Simulation summary

Ce3HfO7 in Cmcm, No. 63 by r²SCAN+U => field gradient Vzz (Hf) 29.3 ×10²¹ V/m², field gradient's asymmetry (Hf) 0.01, quadrupole coupling size (Hf) 2388 MHz, highest NQR line (Hf) 512 MHz
AgNi3O2F6 in P-3m1, No. 164 by r²SCAN+U => field gradient Vzz (O) -3.02 ×10²¹ V/m², field gradient's asymmetry (O) 0.00, quadrupole coupling size (O) 1.87 MHz, highest NQR line (O) 0.561 MHz, field gradient Vzz (F) -11.5 ×10²¹ V/m², field gradient's asymmetry (F) 0.28
LaSn in Cmmm, No. 65 by DFT (r2SCAN) => field gradient Vzz (La) 6.00 ×10²¹ V/m², field gradient's asymmetry (La) 0.88, quadrupole coupling size (La) 29.9 MHz, highest NQR line (La) 5.87 MHz, field gradient Vzz (Sn) -20.5 ×10²¹ V/m², field gradient's asymmetry (Sn) 0.28
Zr4RhZn in P4/mmm, No. 123 by DFT (r2SCAN) => field gradient Vzz (Rh) -4.62 ×10²¹ V/m², field gradient's asymmetry (Rh) 0.00, field gradient Vzz (Zn) -1.40 ×10²¹ V/m², field gradient's asymmetry (Zn) 0.00, quadrupole coupling size (Zn) 4.12 MHz, highest NQR line (Zn) 1.23 MHz
GdCdSn2 in P4/mmm by DFT (r2SCAN) => field gradient Vzz (Gd) -1.74 ×10²¹ V/m², field gradient's asymmetry (Gd) 0.00, quadrupole coupling size (Gd) 53.3 MHz, highest NQR line (Gd) 26.6 MHz, field gradient Vzz (Cd) 3.62 ×10²¹ V/m², field gradient's asymmetry (Cd) 0.00
MgPdSn2 in Cmcm by DFT (r2SCAN) => field gradient Vzz (Mg) -1.52 ×10²¹ V/m², field gradient's asymmetry (Mg) 0.99, quadrupole coupling size (Mg) 7.31 MHz, highest NQR line (Mg) 1.94 MHz, field gradient Vzz (Pd) -1.11 ×10²¹ V/m², field gradient's asymmetry (Pd) 0.68
Rb2Na2CmO4 in C2/m by DFT (r2SCAN) => field gradient Vzz (Rb) -9.86 ×10²¹ V/m², field gradient's asymmetry (Rb) 0.89, quadrupole coupling size (Rb) 31.8 MHz, highest NQR line (Rb) 17.9 MHz, field gradient Vzz (Na) 1.76 ×10²¹ V/m², field gradient's asymmetry (Na) 0.99
La2RuSn4 in Amm2, No. 38 by DFT (r2SCAN) => field gradient Vzz (Ru) -3.45 ×10²¹ V/m², field gradient's asymmetry (Ru) 0.23, quadrupole coupling size (Ru) 38.3 MHz, highest NQR line (Ru) 11.4 MHz